DFT results

Compound  Space group  Functional  Remark  Result
I41md TaAs(001) on P63/mmc VP(10-10)  -  r²SCAN+rVV10  -  separation work 1.46 J m-2; shortest interatomic distance across the interface 2.31 Å; contact potential difference Φ(TaAs) − Φ(VP) -0.513 eV
CuZn3  P63/mmc  r²SCAN  -  mass per unit volume 8.22 g cm⁻³; energy relative to competing phases 0 meV atom⁻¹; cohesive energy E_c 2.17 eV atom⁻¹; N(E_F) 0.20 per eV per atom
hafnium(0001) deposited on hafnium disulfide (0001)  -  r²SCAN+rVV10  this method failed a lab check: work of separation  separation work 1.93 J m-2
sodium fluoride (100) grown on tin dioxide (110), coincidence cell 2  -  r²SCAN+rVV10 with HSE06 band edges  -  valence band offset of NaF with respect to SnO2 -3.04 eV; conduction band offset of NaF with respect to SnO2 2.94 eV
TaNi2(112) deposited on tungsten carbide (10-10)  -  r²SCAN+rVV10  -  separation work 5.35 J m-2; shortest interatomic distance across the interface 1.93 Å; contact potential difference Φ(TaNi2) − Φ(WC) -1.01 eV
Mo3Al2C(100) deposited on magnesium oxide (100)  -  r²SCAN+rVV10  -  shortest interatomic distance across the interface 1.95 Å; interface dipole barrier 2.34 eV
tantalum(110) deposited on Y2MoO6(010)  -  r²SCAN+rVV10  this method failed a lab check: work of separation  separation work 2.90 J m-2
P63/mmc Pt2B(0001) on P-3m1 Sm2O2Se(01-11)  -  r²SCAN+rVV10  -  shortest interatomic distance across the interface 2.06 Å; interface dipole barrier 1.50 eV